Calculated properties

We ran DFT (PBEsol) on B4P3Sb in P-43m (remark: doubtful: it includes the strain energy of another functional's geometry) and found that its energy of mixing ΔE_mix (reference states: BP and BSb, both in space group F-43m) is 112.3 meV per atom. When B4PSb3 in P-43m is calculated with DFT (PBEsol) (remark: doubtful: it includes the strain energy of another functional's geometry), the energy of mixing ΔE_mix (reference states: BP and BSb, both in space group F-43m) is 86.66 meV per atom.